DFT results

Crystal	Case	Method	Remark	Result
polar orthorhombic (Pca21) HfO₂ with Lu on 3.12% of the cation sites and Ta on 3.12% of the cation sites	stress-free, one quasi-random Hf30LuTaO64 cell, uniform polarization reversal through the tetragonal structure	r2SCAN+rVV10	-	volume per cation site (at the transition state) 33.26 Å³; calculated band gap (at the transition state) 4.41 eV
polar o-phase of ZrO₂ (Pca2₁)	(111) film at 0% biaxial strain	r2SCAN+rVV10	-	volume per cation site 33.89 Å³; mean polar displacement of the anions from their fluorite sites 0.288 Å; mean in-plane stress (positive if tensile) -0.1 GPa
wurtzite AlN containing 33.3 at.% lutetium relative to total cations	(0001) film at -3% biaxial strain, one quasi-random Al32Lu16N48 cell, uniform polarization reversal through the layered hexagonal structure	r2SCAN+rVV10	-	volume per cation site (at the transition state) 22.80 Å³; c/a ratio (at the transition state) 1.589; calculated band gap (at the transition state) 2.61 eV
layered hexagonal (held flat) GaN with B on 16.7% of the cation sites	stress-free, one quasi-random Ga40B8N48 cell	r2SCAN+rVV10	-	volume per cation site 21.76 Å³; c/a ratio 1.653
B1-phase Al₀.₇₅Sc₀.₂₅N with Gd occupying 2.08% of cation sites	stress-free, one quasi-random Al35Sc12GdN48 cell	r2SCAN+rVV10	-	volume per cation site 18.48 Å³
layered hexagonal (held flat) GaN with Zn on 12.5% of the cation sites and Mo on 4.17% of the cation sites	stress-free, one quasi-random Ga40Zn6Mo2N48 cell	r2SCAN+rVV10	-	volume per cation site 22.51 Å³; c/a ratio 1.428
vacancy-compensated Sc-doped Pca2₁ Hf₀.₅Zr₀.₅O₂, Sc on 12.5% of cation sites and vacancies on 3.12% of O sites	(001) film at +2% biaxial strain, one quasi-random Hf14Zr14Sc4O62 cell	r2SCAN+rVV10	-	volume per cation site 34.40 Å³; mean polar displacement of the anions from their fluorite sites 0.211 Å; mean in-plane stress (positive if tensile) 7.7 GPa
sphalerite-structure AlN:(Mg,Zr) with 12.5 at.% Mg and 12.5 at.% Zr relative to all cations	stress-free, one quasi-random Al36Mg6Zr6N48 cell	r2SCAN+rVV10	-	volume per cation site 22.52 Å³
ZrO₂ (polar orthorhombic, Pca2_1) co-doped with Y on 3.12% and Sc on 3.12% of cation sites, with charge-compensating vacancies on 1.56% of the O sublattice	stress-free, one quasi-random Zr30YScO63 cell, lowest unconstrained path found for polarization reversal in 32 formula units	r2SCAN+rVV10	-	volume per cation site (at the transition state) 34.05 Å³; calculated band gap (at the transition state) 4.12 eV
non-polar orthorhombic (Pbcn) HfO2 with Al on 6.25% of the cation sites and compensating vacancies on 1.56% of the O sites, with the dopants filling adjacent cation planes in turn, normal to the polar phase's b axis	stress-free, Hf30Al2O63 cell	r2SCAN+rVV10	-	volume per cation site 35.74 Å³
polar o-HfO₂ with 3.12% of the cations replaced by Si	stress-free, one quasi-random Hf31SiO64 cell, lowest unconstrained path found for polarization reversal in 32 formula units	r2SCAN+rVV10	-	volume per cation site (at the transition state) 33.16 Å³; calculated band gap (at the transition state) 5.20 eV
wurtzite AlN containing 16.7 at.% boron relative to total cations	stress-free, one quasi-random Al40B8N48 cell, lowest unconstrained path found for polarization reversal in 48 formula units	r2SCAN+rVV10	-	volume per cation site (at the transition state) 19.47 Å³; c/a ratio (at the transition state) 1.625; calculated band gap (at the transition state) 4.61 eV
Ba-doped, O-deficient tetragonal Hf₀.₅Zr₀.₅O₂ (P42/nmc) with Ba on 6.25% of cation sites and compensating vacancies on 3.12% of O sites	clamped to the polar phase's (111) plane at -2% biaxial strain, in its own lowest orientation, one quasi-random Hf15Zr15Ba2O62 cell	r2SCAN+rVV10	the tetragonal cell is distorted, and is tetragonal only on average	volume per cation site 33.95 Å³; mean in-plane stress (positive if tensile) -3.5 GPa
antipolar orthorhombic (Pbca) HfO2 with Ti on 6.25% of the cation sites	clamped to the polar phase's (111) plane at 0% biaxial strain, in its own lowest orientation, one quasi-random Hf30Ti2O64 cell	r2SCAN+rVV10	-	volume per cation site 32.68 Å³; mean in-plane stress (positive if tensile) 1.3 GPa
Sc:ZrO₂ in the antipolar Pbca phase, 6.25 cation% Sc, with compensating V_O on 1.56% of O sites	clamped to the polar phase's (111) plane at 0% biaxial strain, in its own lowest orientation, one quasi-random Zr30Sc2O63 cell	r2SCAN+rVV10	-	volume per cation site 33.74 Å³; mean in-plane stress (positive if tensile) 0.7 GPa
HfO₂ (polar orthorhombic, Pca2_1) co-doped with La on 3.12% and Gd on 3.12% of cation sites, with charge-compensating vacancies on 1.56% of the O sublattice	stress-free, one quasi-random Hf30LaGdO63 cell, uniform polarization reversal through the tetragonal structure	r2SCAN+rVV10	the tetragonal structure is distorted; 4f levels left out	volume per cation site (at the transition state) 33.88 Å³; calculated band gap (at the transition state) 4.41 eV
B4-type AlN with 8.33% of its cation sites occupied by B, columnar dopant ordering along the c axis	stress-free, Al44B4N48 cell, lowest unconstrained path found for polarization reversal in 48 formula units	r2SCAN+rVV10	-	volume per cation site (at the transition state) 20.20 Å³; c/a ratio (at the transition state) 1.604; calculated band gap (at the transition state) 4.58 eV
calcium- and tin-codoped wurtzite GaN, with 12.5% and 12.5% of cation sites occupied, respectively	stress-free, one quasi-random Ga36Ca6Sn6N48 cell	r2SCAN+rVV10	-	volume per cation site 24.91 Å³; c/a ratio 1.608; mean internal parameter u 0.3804
vacancy-compensated Gd-doped Pca2₁ ZrO₂, Gd on 6.25% of cation sites and vacancies on 1.56% of O sites	(111) film at 0% biaxial strain, one quasi-random Zr30Gd2O63 cell	r2SCAN+rVV10	-	volume per cation site 34.45 Å³; mean polar displacement of the anions from their fluorite sites 0.259 Å; mean in-plane stress (positive if tensile) 0.5 GPa
lanthanum and tantalum co-doped tetragonal-phase Hf₀.₅Zr₀.₅O₂ (P42/nmc), at 3.12% and 3.12% of cation sites, respectively	stress-free, one quasi-random Hf15Zr15LaTaO64 cell	r2SCAN+rVV10	-	volume per cation site 33.65 Å³
polar orthorhombic (Pca21) HfO2 with Sn on 3.12% of the cation sites and uncompensated vacancies on 1.56% of the O sites	stress-free, one quasi-random Hf31SnO63 cell, uniform polarization reversal through the tetragonal structure	r2SCAN+rVV10	-	volume per cation site (at the transition state) 33.31 Å³; calculated band gap (at the transition state) 3.48 eV
w-AlN:In with In at 16.7% of cation sites, filling adjacent (0001) cation layers successively	stress-free, Al40In8N48 cell	r2SCAN+rVV10	-	volume per cation site 22.31 Å³; c/a ratio 1.619; mean internal parameter u 0.3777
wurtzite Al₀.₇₅Sc₀.₂₅N containing 16.7 at.% lanthanum relative to total cations	(0001) film at -1% biaxial strain, one quasi-random Al28Sc12La8N48 cell, uniform polarization reversal through the layered hexagonal structure	r2SCAN+rVV10	-	volume per cation site (at the transition state) 24.62 Å³; c/a ratio (at the transition state) 1.539; calculated band gap (at the transition state) 1.98 eV
vacancy-compensated Mg-doped Pca2₁ ZrO₂, Mg on 3.12% of cation sites and vacancies on 1.56% of O sites	(001) film at 0% biaxial strain, one quasi-random Zr31MgO63 cell, uniform polarization reversal with oxygen crossing the cation planes, through Pbcm	r2SCAN+rVV10	-	volume per cation site (at the transition state) 33.19 Å³; calculated band gap (at the transition state) 3.79 eV